α-Al2O3, Si–Ca complex (SiAl–CaAl), charge +2, spin 1, about C1 symmetry, nucleus: Al with 6 O at 1.80 to 2.20 Å, 2.2 Å from the atom with the most spin | DFT-HSE06 | ²⁷Al quadrupolar coupling constant -6.82 MHz | ηQ 0.82 | Voronoi atomic spin population ρ -0.006 electrons | Ns↑ − Ns↓ in the atom's PAW sphere -0.003 electrons | l = 1 component of the spin population in the atom's PAW sphere -0.004 electrons | d-orbital spin population in the atom's PAW sphere -0.001 electrons
w-AlN, Si–B complex (SiAl–BAl), charge 0, spin 1/2, about C1 symmetry, nucleus: Al with 4 N at 1.89 to 1.92 Å, 3.11 Å from the atom with the most spin | PBEsol on HSE06 geometries | ²⁷Al quadrupolar coupling constant 1.95 MHz | Voronoi atomic spin population ρ 0.015 electrons
hafnium oxide HfO2 in Pca21, orthorhombic, Sc–Al complex (ScHf–AlHf), charge -1, spin 1/2, about C1 symmetry, nucleus: Al with 6 O at 1.91 to 2.03 Å, part of the defect, 1.91 Å from the atom with the most spin | DFT-HSE06 (remark: this charge is never the stable one; the electron may be partly the host's own) | ²⁷Al quadrupolar coupling constant -4.23 MHz | ηQ 0.65 | Voronoi atomic spin population ρ -0.010 electrons | Ns↑ − Ns↓ in the atom's PAW sphere -0.003 electrons | l = 1 component of the spin population in the atom's PAW sphere -0.005 electrons | d-orbital spin population in the atom's PAW sphere -0.001 electrons